DFT results

| Compound | System | Functional | Result |
|---|---|---|---|
| pair of neutral Mg and Ba atoms in vacuum | spin-polarized (unrestricted), lowest state found | scalar-relativistic r²SCAN | expectation value of S² (1.8 Å apart) 2.08; expectation value of S² (2 Å apart) 2.11; expectation value of S² (2.2 Å apart) 2.12; expectation value of S² (2.4 Å apart) 2.13; expectation value of S² (2.6 Å apart) 2.13; expectation value of S² (2.8 Å apart) 2.13 |
| pair of neutral Cu and Ba atoms in vacuum | spin-polarized (unrestricted), lowest state found | scalar-relativistic r²SCAN | expectation value of S² (2.2 Å apart) 0.75; expectation value of S² (2.4 Å apart) 0.75 |
| pair of neutral He and N atoms in vacuum | spin-polarized (unrestricted), lowest state found | scalar-relativistic r²SCAN | expectation value of S² (0.05 Å apart) 0.75; expectation value of S² (0.07 Å apart) 0.75; expectation value of S² (0.1 Å apart) 0.75; expectation value of S² (0.125 Å apart) 0.75; expectation value of S² (0.15 Å apart) 0.75; expectation value of S² (0.2 Å apart) 0.75 |
| pair of neutral Nb and Mo atoms in vacuum | spin-polarized (unrestricted), lowest state found | scalar-relativistic r²SCAN | expectation value of S² (0.7 Å apart) 0.76; expectation value of S² (0.8 Å apart) 0.76; expectation value of S² (0.9 Å apart) 0.76; expectation value of S² (1 Å apart) 0.75; expectation value of S² (1.1 Å apart) 0.75; expectation value of S² (1.2 Å apart) 0.75 |
| pair of neutral Be and Xe atoms in vacuum | spin-polarized (unrestricted), lowest state found | scalar-relativistic r²SCAN | expectation value of S² (1.5 Å apart) 0.00; expectation value of S² (1.6 Å apart) 2.00; expectation value of S² (1.8 Å apart) 0.00; expectation value of S² (2 Å apart) 0.00; expectation value of S² (2.2 Å apart) 0.00; expectation value of S² (2.4 Å apart) 0.00 |
| pair of neutral Rb and La atoms in vacuum | spin-polarized (unrestricted), lowest state found | scalar-relativistic r²SCAN | expectation value of S² (0.35 Å apart) 0.00; expectation value of S² (0.4 Å apart) 2.01; expectation value of S² (0.45 Å apart) 2.01; expectation value of S² (0.5 Å apart) 2.01; expectation value of S² (0.6 Å apart) 6.01; expectation value of S² (0.7 Å apart) 2.01 |
| an isolated pair of neutral Sb and Os atoms | lowest electronic state found, spin-unrestricted | scalar-relativistic r²SCAN | expectation value of S² (0.4 Å apart) 0.76; expectation value of S² (0.45 Å apart) 1.16; expectation value of S² (0.5 Å apart) 1.75; expectation value of S² (0.6 Å apart) 0.75; expectation value of S² (0.7 Å apart) 0.76; expectation value of S² (0.8 Å apart) 0.76 |
| pair of neutral Ni and Ge atoms in vacuum | spin-polarized (unrestricted), lowest state found | scalar-relativistic r²SCAN | expectation value of S² (0.25 Å apart) 2.00; expectation value of S² (0.3 Å apart) 2.00; expectation value of S² (0.35 Å apart) 2.01; expectation value of S² (0.4 Å apart) 2.00; expectation value of S² (0.45 Å apart) 0.00; expectation value of S² (0.5 Å apart) 2.01 |
| pair of neutral In and Sn atoms in vacuum | spin-polarized (unrestricted), lowest state found | scalar-relativistic r²SCAN | expectation value of S² (0.35 Å apart) 3.76; expectation value of S² (0.4 Å apart) 3.76; expectation value of S² (0.45 Å apart) 3.76; expectation value of S² (0.5 Å apart) 1.75; expectation value of S² (0.6 Å apart) 0.75; expectation value of S² (0.7 Å apart) 0.76 |
| an isolated pair of neutral Cl and Cu atoms | lowest electronic state found, spin-unrestricted | scalar-relativistic r²SCAN | expectation value of S² (0.5 Å apart) 0.00; expectation value of S² (0.6 Å apart) 0.00; expectation value of S² (0.7 Å apart) 0.00; expectation value of S² (0.8 Å apart) 0.00; expectation value of S² (0.9 Å apart) 0.00; expectation value of S² (1 Å apart) 0.00 |
| pair of neutral He and Mo atoms in vacuum | spin-polarized (unrestricted), lowest state found | scalar-relativistic r²SCAN | expectation value of S² (2.2 Å apart) 12; expectation value of S² (2.4 Å apart) 12; expectation value of S² (2.6 Å apart) 12; expectation value of S² (2.8 Å apart) 12; expectation value of S² (3 Å apart) 12 |
| pair of neutral He and Hf atoms in vacuum | spin-polarized (unrestricted), lowest state found | scalar-relativistic r²SCAN | expectation value of S² (0.35 Å apart) 6.01; expectation value of S² (0.4 Å apart) 6.01; expectation value of S² (0.45 Å apart) 2.02; expectation value of S² (0.5 Å apart) 2.01; expectation value of S² (0.6 Å apart) 2.01; expectation value of S² (0.7 Å apart) 2.01 |
| an isolated pair of neutral Zn and Pt atoms | lowest electronic state found, spin-unrestricted | scalar-relativistic r²SCAN | expectation value of S² (0.35 Å apart) 2.01; expectation value of S² (0.4 Å apart) 2.01; expectation value of S² (0.45 Å apart) 2.00; expectation value of S² (0.5 Å apart) 0.00; expectation value of S² (0.6 Å apart) 0.00; expectation value of S² (0.7 Å apart) 0.00 |
| pair of neutral Sr and Nb atoms in vacuum | spin-polarized (unrestricted), lowest state found | scalar-relativistic r²SCAN | expectation value of S² (2.2 Å apart) 9.05; expectation value of S² (2.4 Å apart) 9.24; expectation value of S² (2.6 Å apart) 9.32 |
| pair of neutral Ni and Ag atoms in vacuum | spin-polarized (unrestricted), lowest state found | scalar-relativistic r²SCAN | expectation value of S² (1.3 Å apart) 0.76; expectation value of S² (1.4 Å apart) 0.76; expectation value of S² (1.5 Å apart) 0.75; expectation value of S² (1.6 Å apart) 0.75; expectation value of S² (1.8 Å apart) 0.75; expectation value of S² (2 Å apart) 0.80 |
| pair of neutral Mg and Cr atoms in vacuum | spin-polarized (unrestricted), lowest state found | scalar-relativistic r²SCAN | expectation value of S² (1.6 Å apart) 12.02; expectation value of S² (1.8 Å apart) 12.02; expectation value of S² (2 Å apart) 12.02; expectation value of S² (2.2 Å apart) 12.02; expectation value of S² (2.4 Å apart) 12.02; expectation value of S² (2.6 Å apart) 12.03 |
| an isolated pair of neutral P and Co atoms | lowest electronic state found, spin-unrestricted | scalar-relativistic r²SCAN | expectation value of S² (0.5 Å apart) 0.00; expectation value of S² (0.6 Å apart) 0.00; expectation value of S² (0.7 Å apart) 2.01; expectation value of S² (0.8 Å apart) 2.02; expectation value of S² (0.9 Å apart) 2.02; expectation value of S² (1 Å apart) 2.02 |
| pair of neutral Li and Ru atoms in vacuum | spin-polarized (unrestricted), lowest state found | scalar-relativistic r²SCAN | expectation value of S² (0.1 Å apart) 0.75; expectation value of S² (0.125 Å apart) 0.75; expectation value of S² (0.15 Å apart) 0.75; expectation value of S² (0.2 Å apart) 0.75; expectation value of S² (0.25 Å apart) 0.75; expectation value of S² (0.3 Å apart) 0.75 |
| an isolated pair of neutral As and Hg atoms | lowest electronic state found, spin-unrestricted | scalar-relativistic r²SCAN | expectation value of S² (1.4 Å apart) 0.76; expectation value of S² (1.5 Å apart) 0.76; expectation value of S² (1.6 Å apart) 0.76; expectation value of S² (1.8 Å apart) 0.76; expectation value of S² (2 Å apart) 0.76; expectation value of S² (2.2 Å apart) 3.76 |
| pair of neutral Xe and Pb atoms in vacuum | spin-polarized (unrestricted), lowest state found | scalar-relativistic r²SCAN | expectation value of S² (0.9 Å apart) 2.02; expectation value of S² (1 Å apart) 2.02; expectation value of S² (1.1 Å apart) 2.02; expectation value of S² (1.2 Å apart) 2.02; expectation value of S² (1.3 Å apart) 2.01; expectation value of S² (1.4 Å apart) 2.01 |
| pair of neutral Ba and La atoms in vacuum | spin-polarized (unrestricted), lowest state found | scalar-relativistic r²SCAN | expectation value of S² (0.8 Å apart) 3.77; expectation value of S² (0.9 Å apart) 3.76; expectation value of S² (1 Å apart) 3.76; expectation value of S² (1.1 Å apart) 3.76; expectation value of S² (1.2 Å apart) 3.76; expectation value of S² (1.3 Å apart) 3.77 |
| an isolated pair of neutral S and Sn atoms | lowest electronic state found, spin-unrestricted | scalar-relativistic r²SCAN | expectation value of S² (1.2 Å apart) 0.00; expectation value of S² (1.3 Å apart) 0.00; expectation value of S² (1.4 Å apart) 0.00; expectation value of S² (1.5 Å apart) 0.00; expectation value of S² (1.6 Å apart) 0.00; expectation value of S² (1.8 Å apart) 0.00 |
| an isolated pair of neutral Zn and Y atoms | lowest electronic state found, spin-unrestricted | scalar-relativistic r²SCAN | expectation value of S² (0.6 Å apart) 8.75; expectation value of S² (0.7 Å apart) 3.78; expectation value of S² (0.8 Å apart) 3.78; expectation value of S² (0.9 Å apart) 3.77; expectation value of S² (1 Å apart) 3.77; expectation value of S² (1.1 Å apart) 3.77 |
| an isolated pair of neutral Ca and I atoms | lowest electronic state found, spin-unrestricted | scalar-relativistic r²SCAN | expectation value of S² (2 Å apart) 0.75; expectation value of S² (2.2 Å apart) 0.75; expectation value of S² (2.4 Å apart) 0.75 |